DFT results

Compound; Functional; Remark; Result
a single Ir adatom at a B step (with a triangular microfacet) of Zr(0001); transition-state theory on RPBE with PBEsol's prefactor; "the same calculation in r2SCAN+rVV10 missed its lab check on barriers; the program warned about an electronic state; the slab's magnetism may be an artefact"; "rate per path of hopping along the step's foot (25 °C) 1.9e+10 s⁻¹; rate per path of hopping along the step's foot (100 °C) 4.7e+10 s⁻¹"
Ag monomer at a close-packed step on Ir(100); transition-state theory on RPBE with r2SCAN+rVV10's prefactor; the same calculation in r2SCAN+rVV10 missed its lab check on barriers; "rate per path of hopping along the step's foot (25 °C) 1.7e+08 s⁻¹; rate per path of hopping along the step's foot (100 °C) 1.2e+09 s⁻¹; rate per path of hopping along the step's foot (250 °C) 1.1e+10 s⁻¹; rate per path of hopping along the step's foot (400 °C) 3.9e+10 s⁻¹"
one Mg adatom at the A step of Re(0001), the step with a square microfacet; transition-state theory on r2SCAN+rVV10; this method missed its lab check on barriers; "rate per path of hopping along the step's foot (25 °C) 1.2e+08 s⁻¹; rate per path of hopping along the step's foot (100 °C) 1e+09 s⁻¹; rate per path of hopping along the step's foot (250 °C) 1.1e+10 s⁻¹; rate per path of hopping along the step's foot (400 °C) 4.4e+10 s⁻¹"